The reaction O-H* + Mo(cht)(CO)3 → O-Mo(CO)3(cht·H)* (Mo(cht)(CO)3 = tricarbonyl(cycloheptatriene)molybdenum) on TiN(111), with a full layer of O in the places of the next N, and H on one O in three (0.93 nm² cell, gas at 10 Pa) was studied in transition-state theory on rev-vdW-DF2//r2SCAN+rVV10 (remark: this method missed its lab check on sticking probabilities; a higher saddle may lie on the way; a lower path may exist; crowded by its periodic images; with estimated vibrations), where its Arrhenius activation energy at 250 °C, relative to the adsorbed state equals 1.28 eV, its base-10 logarithm of the unimolecular rate constant from the adsorbed state in s⁻¹ at 250 °C equals 1.0 and its log10 of the site-normalized forward reaction rate in s⁻¹ at 250 °C, treating the reaction as irreversible equals -6.2.
The reaction [C4H9O3P]H* + MoF6 → [C4H9O3P]MoF5* + HF at a full inhibitor layer of butylphosphonic acid (bound by BuPO3H2 + OH* → PC4H10O3* + H2O; 5.4 per nm²), less one molecule per cell, on amorphous Al2O3 with 7.2 OH/nm² (supercell area 1.11 nm², p_gas = 10 Pa) was studied in transition-state theory on optB88-vdW//r2SCAN+rVV10 (remark: not checked against measurements; from a constrained structure, not a true saddle; one patch of a glass that a learned potential made; the reference layer relaxed to a lower form; the slab has a lower form; with estimated vibrations), where its Arrhenius activation energy at 400 °C, relative to the adsorbed state equals 0.56 eV, its base-10 logarithm of the unimolecular rate constant from the adsorbed state in s⁻¹ at 400 °C equals 5.7 and its base-10 logarithm of the reactive sticking coefficient, 400 °C equals -4.1.
The reaction [C4H9O3P]H* + HfCp(NMe2)3 → [C4H9O3P]Hf(C5H5)(NMe2)2* + HNMe2 (HfCp(NMe2)3 = (cyclopentadienyl)tris(dimethylamido)hafnium) at a full inhibitor layer of butylphosphonic acid (bound by BuPO3H2 → PC4H10O3* + ½ H2; 5.7 per nm²), less one molecule per cell, on bare (0001) face of ruthenium (supercell area 1.57 nm², p_gas = 10 Pa) was studied in transition-state theory on rev-vdW-DF2//r2SCAN+rVV10 (remark: not checked against measurements; an unconfirmed saddle; the reference layer relaxed to a lower form; with estimated vibrations), where its Arrhenius activation energy at 250 °C, relative to the adsorbed state equals 2.29 eV, its base-10 logarithm of the unimolecular rate constant from the adsorbed state in s⁻¹ at 250 °C equals -13.7 and its base-10 logarithm of the reactive sticking coefficient, 250 °C equals -28.5.
The reaction OH* + BuSH → SBu* + H2O (BuSH = butanethiol) on α-cristobalite SiO2(101) slab terminated by single silanols at a coverage of 4.9 nm⁻² (supercell area 1.63 nm², p_gas = 10 Pa) was studied in transition-state theory on rev-vdW-DF2//r2SCAN+rVV10 (remark: this method missed its lab check on sticking probabilities), where its Arrhenius activation energy at 250 °C, relative to the adsorbed state equals 1.42 eV, its base-10 logarithm of the unimolecular rate constant from the adsorbed state in s⁻¹ at 250 °C equals -1.9, its log10 kr (reverse reaction, kr in s⁻¹) at 250 °C equals 10.4 and its base-10 logarithm of the reactive sticking coefficient, 250 °C equals -14.3.
Within transition-state theory on HSE06-D3(BJ)//r2SCAN+rVV10, the reaction Mo(NMe2)3* + H2 → MoH(NMe2)2* + HNMe2 on amorphous Si3N4 with 4.3 NH2 and 4.3 NH per nm², carrying the product of N-H* + Mo(NMe2)4 → N-Mo(NMe2)3* + HNMe2 (supercell area 1.16 nm², p_gas = 10 Pa) (remark: not checked against measurements; its edge-sharing tetrahedra may be unusually reactive; one patch of a glass that a learned potential made; the reference surface relaxed to a lower form; the slab has a lower form) is found to have an Arrhenius activation energy at 250 °C, relative to the adsorbed state of 0.86 eV, a base-10 logarithm of the unimolecular rate constant from the adsorbed state in s⁻¹ at 250 °C of 4.9 and a base-10 logarithm of the reactive sticking coefficient, 250 °C of -12.9.
The reaction Ru(tmm)(CO)3 → Ru(tmm)(CO)2* + CO* (Ru(tmm)(CO)3 = tricarbonyl(trimethylenemethane)ruthenium) at a full inhibitor layer of acetylacetone (enol) (bound by Hacac → C5H7O2* + ½ H2; 2.7 per nm²), less one molecule per cell, on bare (111) face of copper (supercell area 1.48 nm², p_gas = 10 Pa) was studied in transition-state theory on optB88-vdW//r2SCAN+rVV10 (remark: not checked against measurements; an unconfirmed saddle; the inhibitors move aside, over an unknown barrier; with estimated vibrations), where its Arrhenius activation energy at 250 °C, relative to the adsorbed state equals 0.58 eV, its base-10 logarithm of the unimolecular rate constant from the adsorbed state in s⁻¹ at 250 °C equals 7.5, its log10 kr (reverse reaction, kr in s⁻¹) at 250 °C equals 3.3 and its log10 of the site-normalized forward reaction rate in s⁻¹ at 250 °C, treating the reaction as irreversible equals 0.0.
Within transition-state theory on HSE06-D3(BJ)//r2SCAN+rVV10, the reaction O-H* + HfCp2Me2 → O-Hf(C5H5)2Me* + CH4 (HfCp2Me2 = bis(cyclopentadienyl)dimethylhafnium) at a full inhibitor layer of trimethoxy(propyl)silane (bound by Si(nPr)(OMe)3 + H* → SiC5H13O2* + CH4O; 2.5 per nm²), less one molecule per cell, on amorphous HfO2 with 6.7 OH per nm² (1.19 nm² cell, gas at 10 Pa) (remark: not checked against measurements; one patch of a glass that a learned potential made; with estimated vibrations) is found to have an Arrhenius activation energy at 250 °C, relative to the adsorbed state of 1.46 eV, a base-10 logarithm of the unimolecular rate constant from the adsorbed state in s⁻¹ at 250 °C of -2.6, a log10 kr (reverse reaction, kr in s⁻¹) at 250 °C of -8.3 and a base-10 logarithm of the reactive sticking coefficient, 250 °C of -10.5.
The reaction Si(nBu)(OH)3 → Si(nBu)(OH)2* + OH* (Si(nBu)(OH)3 = butyltrihydroxysilane) on bare W(110) (1.13 nm² cell, gas at 10 Pa) was studied in transition-state theory on optB88-vdW//r2SCAN+rVV10 (remark: r2SCAN+rVV10 missed its lab check on sticking probabilities; the adsorbed molecule has a nearly broken bond), where its Arrhenius activation energy at 250 °C, relative to the adsorbed state equals 0.15 eV, its base-10 logarithm of the unimolecular rate constant from the adsorbed state in s⁻¹ at 250 °C equals 12.0 and its log10 of the site-normalized forward reaction rate in s⁻¹ at 250 °C, treating the reaction as irreversible equals 4.3.
Within transition-state theory on r2SCAN+rVV10, the reaction Ru(tmm)(CO)3 → Ru(tmm)(CO)2* + CO* (Ru(tmm)(CO)3 = tricarbonyl(trimethylenemethane)ruthenium) at a full inhibitor layer of butanethiol (bound by BuSH → C4H9S* + ½ H2; 5.4 per nm²) on bare Pt(111) (1.67 nm² cell, gas at 10 Pa) (remark: not checked against measurements; from a constrained structure, not a true saddle; with estimated vibrations) is found to have an Arrhenius activation energy at 250 °C, relative to the adsorbed state of 3.70 eV, a log10 of the forward prefactor in s⁻¹ at 250 °C, with the adsorbed state as the initial state of 11.8, a base-10 logarithm of the unimolecular rate constant from the adsorbed state in s⁻¹ at 250 °C of -23.8 and a base-10 logarithm of the reactive sticking coefficient, 250 °C of -38.3.